Simulation summary

MnCrF₅ (manganese chromium fluoride) in C2/c, no. 15 by HSE06 hybrid DFT -> phonon MFP at 50% of cumulative κ_L at 300 K from the HSE06 Boltzmann transport equation 2.4 nm, 4-phonon scattering normalised by total scattering for heat-transporting modes at 300 K (phonon Boltzmann equation, HSE06 hybrid DFT) 25.3 %, increase in lattice thermal conductivity on isotopic purification at 300 K (HSE06) 0.06 %
YNiF5 in C2/c by HSE06 hybrid DFT -> phonon MFP at 50% of cumulative κ_L at 300 K from the HSE06 Boltzmann transport equation 21.2 nm, 4-phonon scattering normalised by total scattering for heat-transporting modes at 300 K (phonon Boltzmann equation, HSE06 hybrid DFT) 15.8 %
BaHf(BO₃)₂ in R3̄c, no. 167 by HSE06 hybrid DFT -> phonon MFP at 50% of cumulative κ_L at 300 K from the HSE06 Boltzmann transport equation 11.8 nm, direction-averaged LTC in the isotopically pure limit at 300 K (phonon BTE at the HSE06 level) 2.50 W/(m K), 4-phonon scattering normalised by total scattering for heat-transporting modes at 300 K (phonon Boltzmann equation, HSE06 hybrid DFT) 22.3 %
CuGeAsTe in R3m, no. 160 by HSE06 hybrid DFT -> phonon MFP at 50% of cumulative κ_L at 300 K from the HSE06 Boltzmann transport equation 60.2 nm, 4-phonon scattering normalised by total scattering for heat-transporting modes at 300 K (phonon Boltzmann equation, HSE06 hybrid DFT) 12.0 %
scheelite-type EuMoO₄ by HSE06 hybrid DFT -> phonon MFP at 50% of cumulative κ_L at 300 K from the HSE06 Boltzmann transport equation 14.1 nm, 4-phonon scattering normalised by total scattering for heat-transporting modes at 300 K (phonon Boltzmann equation, HSE06 hybrid DFT) 7.8 %
inverse spinel NiFe₂O₄ in Imma, no. 74 by HSE06 hybrid DFT -> phonon MFP at 50% of cumulative κ_L at 300 K from the HSE06 Boltzmann transport equation 192.6 nm, 4-phonon scattering normalised by total scattering for heat-transporting modes at 300 K (phonon Boltzmann equation, HSE06 hybrid DFT) 4.4 %
HfVO₄ (hafnium vanadium oxide) in C2/m, no. 12 by HSE06 hybrid DFT -> phonon MFP at 50% of cumulative κ_L at 300 K from the HSE06 Boltzmann transport equation 53.7 nm, 4-phonon scattering normalised by total scattering for heat-transporting modes at 300 K (phonon Boltzmann equation, HSE06 hybrid DFT) 7.9 %
K2Fe4O7 in P-31m by HSE06 hybrid DFT -> phonon MFP at 50% of cumulative κ_L at 300 K from the HSE06 Boltzmann transport equation 25.0 nm, 4-phonon scattering normalised by total scattering for heat-transporting modes at 300 K (phonon Boltzmann equation, HSE06 hybrid DFT) 10.9 %
Mg₂NiTa₂O₈ (magnesium nickel tantalum oxide) in C2/c, no. 15 by HSE06 hybrid DFT -> phonon MFP at 50% of cumulative κ_L at 300 K from the HSE06 Boltzmann transport equation 34.2 nm, 4-phonon scattering normalised by total scattering for heat-transporting modes at 300 K (phonon Boltzmann equation, HSE06 hybrid DFT) 5.0 %
BaY2NiO5 in Immm by HSE06 hybrid DFT -> phonon MFP at 50% of cumulative κ_L at 300 K from the HSE06 Boltzmann transport equation 6.3 nm, 4-phonon scattering normalised by total scattering for heat-transporting modes at 300 K (phonon Boltzmann equation, HSE06 hybrid DFT) 15.0 %
SrV₄O₁₀ (strontium vanadium oxide) in P1̄, no. 2 by HSE06 hybrid DFT -> phonon MFP at 50% of cumulative κ_L at 300 K from the HSE06 Boltzmann transport equation 16.7 nm, 4-phonon scattering normalised by total scattering for heat-transporting modes at 300 K (phonon Boltzmann equation, HSE06 hybrid DFT) 7.4 %
HfAsTe in Immm, no. 71 by HSE06 hybrid DFT -> phonon MFP at 50% of cumulative κ_L at 300 K from the HSE06 Boltzmann transport equation 44.3 nm, 4-phonon scattering normalised by total scattering for heat-transporting modes at 300 K (phonon Boltzmann equation, HSE06 hybrid DFT) 5.9 %
NiSO₄ in Cmcm, no. 63 by HSE06 hybrid DFT -> phonon MFP at 50% of cumulative κ_L at 300 K from the HSE06 Boltzmann transport equation 19.8 nm, 4-phonon scattering normalised by total scattering for heat-transporting modes at 300 K (phonon Boltzmann equation, HSE06 hybrid DFT) 9.0 %
LaCrTeO6 in P-31c by HSE06 hybrid DFT -> phonon MFP at 50% of cumulative κ_L at 300 K from the HSE06 Boltzmann transport equation 26.2 nm, 4-phonon scattering normalised by total scattering for heat-transporting modes at 300 K (phonon Boltzmann equation, HSE06 hybrid DFT) 4.9 %
Ga₅P₃Te₃ in Pmm2, no. 25 by HSE06 hybrid DFT -> phonon MFP at 50% of cumulative κ_L at 300 K from the HSE06 Boltzmann transport equation 36.3 nm, 4-phonon scattering normalised by total scattering for heat-transporting modes at 300 K (phonon Boltzmann equation, HSE06 hybrid DFT) 14.9 %
Sc₂GaTe (scandium gallium telluride) in Cmcm, no. 63 by HSE06 hybrid DFT -> phonon MFP at 50% of cumulative κ_L at 300 K from the HSE06 Boltzmann transport equation 28.3 nm, 4-phonon scattering normalised by total scattering for heat-transporting modes at 300 K (phonon Boltzmann equation, HSE06 hybrid DFT) 10.0 %